crystal; case; theory; remark; minimum energy thermochemically required for the reaction at 0 K [eV]
the gas-phase dissociative ionization e⁻ + InMe(nBu) → InMe + nBu⁺ (rearranged) + 2 e⁻; -; r2SCAN-D4//ωB97X-D3(BJ); not checked against measurements; 7.99
the gas-phase ion-pair formation e⁻ + AlMe3(PH3) → AlMe2(PH3)⁺ + CH3⁻ + e⁻; -; r2SCAN-D4//ωB97X-D3(BJ); not checked against measurements; 8.71
gas-phase dissociative electron attachment e⁻ + SnMe3Br → SnMe2Br⁻ + CH3; -; CCSD(T)//ωB97X-D3(BJ); not checked against measurements; 0.52
gas-phase ion-pair formation e⁻ + MgMe(NH2) → Mg(NH2)⁺ + CH3⁻ + e⁻; -; r2SCAN-D4//ωB97X-D3(BJ); not checked against measurements; 9.78
gas-phase dissociative ionization e⁻ + GaMe2(vinyl) → GaMe2⁺ + C2H3 + 2 e⁻; -; r2SCAN-D4//ωB97X-D3(BJ); not checked against measurements; 9.35
gas-phase dissociative ionization e⁻ + Zn(OSiMe3)2 → Zn(OSiMe3) + OSiMe3⁺ (rearranged) + 2 e⁻; -; PBE0-D3(BJ)//ωB97X-D3(BJ); not checked against measurements; 10.30
gas-phase dissociative electron attachment e⁻ + CF2=CH → CF2⁻ + CH; parent molecule: 2,2-difluorovinyl radical; ωB97M-V//ωB97X-D3(BJ); not checked against measurements; 4.66
Ru(CO)⁻ + PF3 channel of dissociative attachment to Ru(CO)(PF3) in the gas phase; -; ωB97M-V//ωB97X-D3(BJ); "not checked against measurements; a ground state's spin is unsure"; 0.59
electron-induced heterolytic cleavage MoOBr3 → MoBr3⁺ + O⁻ in the gas phase; -; r2SCAN-D4//ωB97X-D3(BJ); not checked against measurements; 13.29
the gas-phase dissociative ionization e⁻ + Mo(O)H2 → MoH2⁺ (rearranged) + O + 2 e⁻; -; r2SCAN-D4//ωB97X-D3(BJ); not checked against measurements; 13.77
gas-phase dissociative ionization e⁻ + AlMe(CF3) → AlMe + CF3⁺ + 2 e⁻; -; r2SCAN-D4//ωB97X-D3(BJ); not checked against measurements; 11.09
the gas-phase dissociative electron attachment e⁻ + CoOF2 → CoOF + F⁻; -; B2GP-PLYP-D3(BJ)//ωB97X-D3(BJ); not checked against measurements; -0.20
gas-phase dissociative ionization e⁻ + Zr(OiPr)4 → Zr(OiPr)3⁺ + OiPr + 2 e⁻; -; r2SCAN-D4//ωB97X-D3(BJ); not checked against measurements; 10.30
gas-phase reaction e + CuCl(OH) → OH⁺ + CuCl + 2e; -; ωB97M-V//ωB97X-D3(BJ); "not checked against measurements; the double hybrid and the other functionals disagree"; 15.43
the gas-phase ion-pair formation e⁻ + SiHClBr2 → SiClBr2⁺ + H⁻ + e⁻; -; r2SCAN-D4//ωB97X-D3(BJ); not checked against measurements; 10.68
gas-phase electron-impact dissociative ionization (CF3CO)2O + e⁻ → F⁺ + CF3C(O)OC(O)CF2 + 2e⁻; parent molecule: trifluoroacetic anhydride; B2GP-PLYP-D3(BJ)//ωB97X-D3(BJ); this method's mean absolute error is over its lab check's limit; 22.23
gas-phase dissociative electron attachment e⁻ + Mo(EtCp)(CO) → Mo(CO) + EtCp⁻; -; ωB97M-V//ωB97X-D3(BJ); not checked against measurements; 2.47
gas-phase dissociative electron attachment e⁻ + ZnEt(OH) → ZnEt + OH⁻; -; ωB97M-V//ωB97X-D3(BJ); not checked against measurements; 2.61
the gas-phase dissociative ionization e⁻ + MeNO2 → NO2 + CH3⁺ + 2 e⁻; parent molecule: nitromethane; B2GP-PLYP-D3(BJ)//ωB97X-D3(BJ); this method's mean absolute error is over its lab check's limit; 12.20
gas-phase ion-pair process e⁻ + Pb(OH)2 → Pb(OH)⁺ + OH⁻ + e⁻; -; r2SCAN-D4//ωB97X-D3(BJ); not checked against measurements; 8.81
ion-pair process e⁻ + MoCl4(NH2) → [MoCl4]⁻ + [NH2]⁺ + e⁻ (gas phase); -; B2GP-PLYP-D3(BJ)//ωB97X-D3(BJ); not checked against measurements; 10.71
gas-phase ion-pair formation e⁻ + Si(OH)(OtBu)3 → Si(OtBu)3⁺ + OH⁻ + e⁻; -; ωB97M-V//ωB97X-D3(BJ); not checked against measurements; 9.52
gas-phase ion-pair formation e⁻ + Si(nPr)(OMe)2 → Si(nPr)(OMe)⁺ + OCH3⁻ + e⁻; -; ωB97M-V//ωB97X-D3(BJ); not checked against measurements; 9.37
gas-phase dissociative electron attachment e⁻ + Hf(MeCp)2Me(OMe) → Hf(MeCp)Me(OMe) + MeCp⁻; -; B2GP-PLYP-D3(BJ)//ωB97X-D3(BJ); not checked against measurements; 2.62
C2H5⁺ formation from gas-phase C2H6 (e⁻ + C2H6 → C2H5⁺ + H + 2e⁻); parent molecule: ethane; B2GP-PLYP-D3(BJ)//ωB97X-D3(BJ); this method's mean absolute error is over its lab check's limit; 12.28
CHCl⁺ + CH2 + 2e⁻ channel in electron ionization of gas-phase C2H3Cl; parent molecule: chloroethylene; r2SCAN-D4//ωB97X-D3(BJ); -; 15.80
gas-phase dissociative ionization e⁻ + GeMe3(OSiH3) → GeMe3 + SiH3O⁺ (rearranged) + 2 e⁻; -; PBE0-D3(BJ)//ωB97X-D3(BJ); not checked against measurements; 10.92
the gas-phase ion-pair formation e⁻ + HiPr-fmd → (CH3)2CHNCHNH⁻ + iPr⁺ + e⁻; parent molecule: N,N'-diisopropylformamidine; B2GP-PLYP-D3(BJ)//ωB97X-D3(BJ); not checked against measurements; 8.81
the gas-phase dissociative ionization e⁻ + tBuF → tBu + F⁺ + 2 e⁻; parent molecule: tert-butyl fluoride; ωB97M-V//ωB97X-D3(BJ); -; 22.41
gas-phase DI channel e⁻ + CF3CH=CHF → 2e⁻ + CF3CHCF + H⁺; parent molecule: (E)-1,3,3,3-tetrafluoropropene; B2GP-PLYP-D3(BJ)//ωB97X-D3(BJ); this method's mean absolute error is over its lab check's limit; 18.37
the gas-phase dissociative electron attachment e⁻ + HfF3(OH) → HfF2(OH)⁻ + F; -; r2SCAN-D4//ωB97X-D3(BJ); not checked against measurements; 6.13
the gas-phase ion-pair formation e⁻ + ScMe → Sc⁺ + CH3⁻ + e⁻; -; B2GP-PLYP-D3(BJ)//ωB97X-D3(BJ); not checked against measurements; 8.70